DFT results

Hf2SnSb3 (P-4m2); HSE06; electronic DOS in a window of about ±0.4 eV centered on the Fermi energy 0.296 states/eV per atom
CuZn2AlTe4 (I-42m); HSE06; calculated largest gap near EF 2.149 eV; calculated energy gap between occupied and unoccupied states 2.149 eV